Computed values

Crystal & System & Method & Remark & O 1s chemical shift relative to the same atom in the absence of the defect [eV] \\
\hline
a-HfO$_{2}$ on a-InGa$_{3}$Zn$_{2}$O$_{8}$ & O atom (bonded to 2 Ga at 1.96 to 1.99 Å, 1 In at 2.07 Å and 1 Zn at 2.15 Å; 4.0 Å from the defect's centre; 2.6 Å into the amorphous InGa3Zn2O8 from the interface) at an O vacancy with 2 N in place of 2 O beside it (charge 0; 0.2 Å into the amorphous InGa3Zn2O8 from the interface) in a stack & HSE06 ΔSCF & atoms' shifts narrowly missed their lab check; one small model of the interface; includes a wider rearrangement of the stack; atoms move off their sites & 0.80 \\